Calculated properties

With DFT-HSE06, we obtain for Hf2Zr5TiC4N4 (C2/m) (remark: doubtful: it includes the strain energy of another functional's geometry) a ΔH_mix relative to HfTi3C2N2 (R-3m) and HfZr3C2N2 (R-3m) of 26.20 meV atom⁻¹.